DFT results

A neutral Ni vacancy (next to 5 Si and 3 Ti) in Ti2CoNi2Si4 (P3m1) (36-atom cell, from the pure elements) was studied in r2SCAN+rVV10, where its formation energy equals 2.24 eV.
Within r2SCAN meta-GGA, a neutral In_{Pt} center (site 3 of 3) in In2 P1 Pt8 (P4/mmm) (33-atom cell) is found to have a maximum displacement of a host atom from its unrelaxed position of 0.231 Å.
Within DFT (PBEsol), a (001)-oriented surface of Co1 Ga5 Ir6 (Immm) (19.1 Å film) is found to have a mean distance to the closest neighbouring atom of 2.548 Å, a distance between the top and bottom atomic planes of the slab of 17.59 Å and a shortest interatomic contact of 2.484 Å.
Al4 P1 Sb3 (Imma) was studied in DFT (PBEsol), where its alloy formation enthalpy from the P42/mnm parent compounds AlP and AlSb equals 38.28 meV atom⁻¹.
Within PBEsol+DMFT, a Bi_{Si} center (site 3 of 3) in Fe11 Si5 (Pm-3m) (20% Bi) is found to have a largest local d moment surviving at long times in the paramagnet of 2.396 μ_B and a maximum short-time (τ = 0) d-shell moment of 2.627 μ_B.
Within DFT (PBEsol), a (110)-oriented surface of Ba8 Ga2 Zn1 (C2/m) (16.4 Å film) is found to have a surface energy γ of 0.48 J m-2.
Within HSE06 hybrid DFT, a (110)-oriented surface of La3 Ni2 Si3 (Cmcm) (7.6 Å film) is found to have an E_vac − EF of 3.08 eV.
Within DFT (PBEsol), a (100)-oriented surface of Os2 Pu1 Si2 (I4/mmm) (8.2 Å film) is found to have a DOS within ~0.2 eV of EF of 2.153 states/eV per atom, a spin polarisation in the vicinity of the Fermi level of 67.91 % and a largest on-site spin moment of 4.982 μ_B.
Within HSE06 hybrid DFT, a (100)-oriented surface of In6 P1 Sb5 (C2) (13.6 Å film) is found to have a calculated VBM–CBM gap of 1.03 eV.
C6 Ge1 Si8 Sn1 (Pm) was studied in SCAN, where its DOS within ~0.4 eV of EF equals 0.137 states/eV per atom.
Within DFT (PBEsol), Bi1 Ga1 O3 (Pnma) is found to have an E_f of -1.56 eV per atom.
Within DFT (PBEsol), neutral antisite vanadium on the Nb sublattice in C1 Nb1 V1 (C2/m) (36-atom cell, from the pure elements) is found to have a formation energy of 0.00 eV.
Hf1 Mo1 Rh1 Zr1 (F-43m) was studied in HSE06 hybrid DFT, where its DOS within ~0.4 eV of EF equals 0.548 states/eV per atom.
A (110) slab of Pd2 Sc3 Zn1 (about 9 Å thick, with Ni for the outermost Pd) was studied in DFT (PBEsol), where its DOS within ~0.2 eV of EF equals 0.787 states/eV per atom.
Within r2SCAN meta-GGA, a neutral V_{Si} center in Ge1 Ni2 Pt2 Si1 (P4mm) (24-atom cell) is found to have a mean radial shift ⟨Δr⟩ of the defect's first neighbours (negative if inward) of -0.021 Å and a maximum displacement of a host atom from its unrelaxed position of 0.089 Å.
Within r2SCAN+rVV10, a Pd_{Si} center in Si (Ia-3) (1 in 64) is found to have a calculated HOMO-LUMO energy gap ΔEHL of 0.000 eV.